Calculations on monoclinic KHO (010) (P21/c) (slab thickness = 9.8 Å) with HSEsol yield a computed smallest valence-to-conduction band gap at the same k-point of 4.375 eV.

Calculations on the (110) surface of RhPdNiAl (F-43m) (6.3 Å film) with PBEsol+SOC yield a magnetic moment of 0.26 Bohr magnetons per atom.